Simulation summary

wurtzite GaN (space group P63mc), Mn on Ga's site next to interstitial H, charge 0, C3v symmetry by DFT (r2SCAN) → H–N bond length at the defect 1.018 Å, net integrated spin magnetization 5 μ_B
β-Si3N4, complex formed by a germanium-for-silicon substitution and a hydrogen interstitial defect, charge -1, Cs symmetry by HSE06 at r2SCAN's lattice → H–N bond length at the defect 1.010 Å, H···A distance (A = nearest acceptor faced by the defect H, here N) 2.279 Å
Ge, complex formed by a nitrogen substitutional and a hydrogen interstitial defect, at the measured lattice, charge 0, C3v symmetry by DFT (r2SCAN) → defect bond length d_H-N from a single-k-point calculation in the 64-site supercell 1.058 Å, net integrated spin magnetization 0 μ_B
cubic BN, complex formed by a vacancy on the boron sublattice and a hydrogen interstitial defect, charge 0, C3v symmetry by DFT (r2SCAN) → H–N bond length at the defect 1.021 Å, H···A distance (A = nearest acceptor faced by the defect H, here N) 2.011 Å, net integrated spin magnetization 2 μ_B
sinoite (Si2N2O), hydrogen interstitial defect, charge +1, C1 symmetry by HSE06 at r2SCAN's lattice → H–N bond length at the defect 1.033 Å, H···A distance (A = nearest acceptor faced by the defect H, here O) 2.398 Å
AlN, complex formed by a hydrogen interstitial defect and the nitrogen self-interstitial, charge 0, C1 symmetry by RPBE at r2SCAN's lattice → H–N bond length at the defect 1.033 Å, H···A distance (A = nearest acceptor faced by the defect H, here N) 2.126 Å
ZnSe, complex formed by a nitrogen-for-selenium substitution and a hydrogen interstitial defect, charge 0, C3v symmetry by DFT (r2SCAN) → defect bond length d_H-N from a single-k-point calculation in the 64-site supercell 1.024 Å, net integrated spin magnetization 0 μ_B